Computed values

Compound	Symmetry	System	Functional	Result	observed
alpha-cristobalite GeO₂	-	(100) face, 10.0 Å slab	TM	electron affinity 4.7 eV	-
tetragonal Y₂Pd₂In	P4/mbm, no. 127	(100) face, 11.5 Å slab	HISS	work function 3.2 eV	-
tetragonal Ta₅Pd	P4/mmm, no. 123	-	DFT (LDA)	density of states within about 0.2 eV of the Fermi level 0.985 states/eV per atom	-
monoclinic Zr₃PdNi₃P₄	Pm, no. 6	-	SevenNet-l3i5 (machine-learned potential)	volume 15 Å³/atom	-
rhombohedral Na₄AgCl₅	R-3m, no. 166	-	DFT-r2SCAN	mean electron mass 0.50 m_e	-
cubic CaF₂	-	(311) face, 11.5 Å slab	DFT (LDA)	ionization energy 7.6 eV	CaF2 (Fm-3m): ionisation energy 11.96 eV (printed as work function, counted from valence band top)
cubic TaVRuAl	F-43m, no. 216	-	DFT-PBEsol	density of states within about 0.2 eV of the Fermi level 0.373 states/eV per atom; mean Fermi velocity 2.426 10⁵ m/s; spin polarisation near the Fermi level -0.31 %; largest spin moment on one atom 2.001 μB	-
YAgS2	C2	(100) surface, 16.6 Å film	DFT-r2SCAN	ionization energy 6.2 eV	-